First-principles data

Task: estimate the r2SCAN result for PdNi4 in I4/m.
Answer: density of states within about 0.4 eV of the Fermi energy 1.182 states/eV per atom, spin polarization ratio near the Fermi energy -75.09 %, maximum zone-centre phonon frequency ω_max of the modelled cell 273.0 cm^-1 and largest single-site spin moment (m_max) 0.831 Bohr magnetons

Q: What does LDA give for Ag3Sb in Pmmn?
A: The density of states within about 0.4 eV of the Fermi energy is 0.233 states/eV per atom.

Q: What does LDA give for Ta5Al in Cmmm?
A: The density of states within about 0.4 eV of the Fermi energy is 0.972 states/eV per atom.

Q: What does r2SCAN+rVV10 give for WAuSe4 in P2/m?
A: The density of states within about 0.4 eV of the Fermi energy is 0.400 states/eV per atom.

Task: estimate the PBEsol result for Y3Ni2O6 in I4/mmm.
Answer: density of states within about 0.4 eV of the Fermi energy 0.319 states/eV per atom

Task: estimate the r2SCAN+rVV10 result for WMo2Mn in Imm2.
Answer: density of states within about 0.4 eV of the Fermi energy 0.931 states/eV per atom

Q: What does LDA give for PdPtNi2GeSi in P4mm?
A: The density of states within about 0.4 eV of the Fermi energy is 0.203 states/eV per atom.

Q: What does PBEsol give for VCo3 in Pm-3m?
A: The density of states within about 0.4 eV of the Fermi energy is 0.987 states/eV per atom.

Q: What does r2SCAN give for PdIr7Si4 in I-42m?
A: The density of states within about 0.4 eV of the Fermi energy is 0.626 states/eV per atom, the Hill shear modulus is 72.96 GPa, the VRH Young's modulus is 200.2 GPa, the C11 is 466.1 GPa, the C12 is 157.7 GPa and the C13 is 157.5 GPa.

Task: estimate the HSE06 result for WC-type VN in P-6m2.
Answer: density of states within about 0.4 eV of the Fermi energy 0.073 states/eV per atom

Task: estimate the PBEsol result for Nb5Ir in P2/m.
Answer: density of states within about 0.4 eV of the Fermi energy 0.766 states/eV per atom

Q: What does r2SCAN give for Sr5CaAg4Zn2 in C2/m?
A: The density of states within about 0.4 eV of the Fermi energy is 0.730 states/eV per atom, the maximum zone-centre phonon frequency ω_max of the modelled cell is 153.7 cm^-1 and the excess enthalpy over a mechanical mixture of Cmmm Ca3Ag2Zn and Cmmm Sr3Ag2Zn is 8.290 meV atom⁻¹.